{"formula": "MoIr2", "sg": "I41/amd", "case": "(001) surface, 17.3 Å film", "xc": "r²SCAN", "mean distance to the nearest neighbour [Å]": 2.682, "distance between the film's outermost nuclei [Å]": 15.37, "shortest distance between two atoms [Å]": 2.629}
{"formula": "NbVCo2", "sg": "P4/mmm", "case": "(110) surface, 3.9 Å film", "xc": "PBEsol", "mean distance to the nearest neighbour [Å]": 2.321, "distance between the film's outermost nuclei [Å]": 2.123, "shortest distance between two atoms [Å]": 2.244}